Simulation summary

formula & space group & functional & magnetic moment [Bohr magnetons per atom] \\
\hline
LiZnCrF6 & P-31c, trigonal & r²SCAN+U & 0.33 \\
Hf3CrPt12 & P4/mmm, tetragonal & r2SCAN & 0.21 \\
LaY3Co2 & C2/m, monoclinic & r2SCAN & 0.11 \\
La2Co4GaGe3 & P-4m2 & r2SCAN & 0.00 \\
Rb2MgPu3O12 & P-1 & r²SCAN+U & 0.11 \\
CrTcF6 & C2/m & r²SCAN+U & 0.12 \\
PdPt2Cu & R-3m, rhombohedral & r2SCAN & 0.17 \\
Y2ScGa2 & P4/mbm, tetragonal & r2SCAN & 0.00 \\
LaNiF5 & C2/c, monoclinic & r²SCAN+U & 0.00 \\
Sc6GaSi2 & Immm, orthorhombic & r2SCAN & 0.00 \\
PdGaCrO6 & P42nm & r2SCAN & 0.00 \\
RePOCl8 & Pnma, orthorhombic & r²SCAN+rVV10 & 0.18 \\
Sr6Mn5O15 & R32 & r²SCAN+U & 0.00 \\
CaMnF4 & I4/mcm & r²SCAN+U & 0.00 \\
TlTiVCl6 & C2/c, monoclinic & r²SCAN+U+rVV10 & 0.00 \\
W2(PO4)3 & R-3 & r²SCAN+U & 0.00 \\